First-principles data

alpha-Al2O3, interstitial ruthenium, charge -1, spin 1/2, about C1 symmetry, nucleus: O with 3 Al at 1.86 to 2.01 Å and 1 Ru at 2.01 Å, 2.01 Å from the atom with the most spin
functional: HSE06
remark: this charge is never the stable one
principal ¹⁷O hyperfine value (smallest in size): 0.86 MHz
principal ¹⁷O hyperfine value (middle in size): 4.28 MHz
principal ¹⁷O hyperfine value (largest in size): -15.1 MHz
core-polarization part of the isotropic ¹⁷O hyperfine coupling: 1.85 MHz

α-quartz SiO2 in P3221, vacancy–sulfur complex (V_O–S_O), charge -1, spin 1/2, about C1 symmetry, nucleus: O with 2 Si at 1.58 to 1.68 Å, 3.8 Å from the atom with the most spin
functional: HSE06
remark: a lower, rearranged state exists
principal ¹⁷O hyperfine value (smallest in size): -91.8 MHz
principal ¹⁷O hyperfine value (middle in size): -93.3 MHz
principal ¹⁷O hyperfine value (largest in size): -115 MHz
core-polarization part of the isotropic ¹⁷O hyperfine coupling: 4.14 MHz

polar orthorhombic HfO2 in Pca21, tungsten incorporated on the hafnium sublattice, charge -3, spin 1/2, about C1 symmetry, nucleus: O with 3 Hf at 2.03 to 2.15 Å, 3.11 Å from the atom with the most spin
functional: HSE06
remark: the electron may be partly the host's own
principal ¹⁷O hyperfine value (smallest in size): -10.7 MHz
principal ¹⁷O hyperfine value (middle in size): -10.8 MHz
principal ¹⁷O hyperfine value (largest in size): -20.7 MHz
core-polarization part of the isotropic ¹⁷O hyperfine coupling: 2.39 MHz

monoclinic ZrO2 in P21/c, yttrium incorporated on the zirconium sublattice, charge +1, spin 1, about C1 symmetry, nucleus: O with 2 Zr at 2.12 to 2.14 Å, 1 O at 2.26 Å and 1 Y at 2.26 Å, 2.65 Å from the atom with the most spin
functional: HSE06
remark: a lower, rearranged state exists
principal ¹⁷O hyperfine value (smallest in size): 3.18 MHz
principal ¹⁷O hyperfine value (middle in size): 4.26 MHz
principal ¹⁷O hyperfine value (largest in size): -107 MHz
core-polarization part of the isotropic ¹⁷O hyperfine coupling: 31.5 MHz